Simulation summary

Q: What does r²SCAN ΔSCF on r²SCAN+rVV10 geometries give for a surface O atom (bonded to H and Zn, and to In of the adsorbate; donating an H bond to O; 0.6 Å above the adsorbate-free surface's top heavy atom) beside the adsorbed product of the step O-InEt2* + H2O → O-InEt(OH)* + C2H6 (earlier: InEt3 binds at O-H and loses Et as C2H6) on hydroxyl-terminated wurtzite ZnO(0001) with bridging OH at a surface density of 5.6 nm⁻² (adsorbed at a surface density of 0.92 × 10¹⁴ per cm²) (remark: its lab check passed, but had no case like this; the slab has an unscreened polarization field; the product may have lower forms)?
A: The final-state contribution to the O 1s core-level shift relative to the substrate peak is 1.00 eV.

Q: What does PBEsol ΔSCF on r²SCAN+rVV10 geometries give for a Si atom (in C5H16NSi, which has no bond to the surface; bonded to 3 C and N) of reacted SiMe3(NMe2) (turned into C5H16NSi (with H from the slab, with no bond to the surface)) on OH-terminated amorphous Ta2O5 (4.7 OH nm⁻²) (adsorbed at a surface density of 0.79 × 10¹⁴ per cm²) (remark: its lab check passed, but had no case like this; one small patch, and a learned potential made the glass; the surface is metastable, as it has a lower form; other products may be lower)?
A: The Si 2p3/2 core-level binding energy (CLBE, from the surface's pre-adsorption vacuum level, aligned to one measured peak) is 106.41 eV.

Task: estimate the rev-vdW-DF2 result for the reaction Rh(hfac)(CO)2(g) + 5/2 O2(g) → Rh(s) + 5/2 CF2O(g) + 2 CO2(g) + 5/2 CO(g) + HF(g) (hfac: hexafluoroacetylacetonate) (remark: this method missed its lab check, putting depositions too far uphill).
Answer: reaction energy without zero-point or thermal corrections -8.47 eV, reaction free energy at 200 °C with each gas at 1 bar -12.00 eV, reaction free energy at 300 °C with each gas at 1 bar -12.69 eV and reaction free energy at 400 °C with each gas at 1 bar -13.37 eV

Task: estimate the r2SCAN meta-GGA result for an O atom (bonded to 1 In and 2 Zn; 2.85 Å from the defect) at an O vacancy (charge 0; the missing O was bonded to 2 In, 1 Ga and 1 Zn; nearest metals In at 1.8 Å, Zn at 1.9 Å, In at 2.3 Å, Zn at 3.2 Å and Ga at 3.2 Å) in amorphous In-Ga-Zn-O (In:Ga:Zn = 1:3:2) (remark: such values missed their lab check; a learned potential made the glass; includes a lasting rearrangement of the glass).
Answer: ¹⁷O quadrupole coupling constant (C_Q) 4.16 MHz and quadrupole asymmetry parameter η 0.29